tetragonal BaZn3Al4 (P4/mmm, tetragonal), Pb dopant on an Al site (Pb_Al), substitution level 1/16 by r2SCAN+rVV10+SOC => substitution energy 0.4 eV
orthorhombic Ir2S3 (Pbcn, orthorhombic), Co dopant on an Ir site (Co_Ir), substitution level 1/16 by r2SCAN+rVV10 => substitution energy 0.1 eV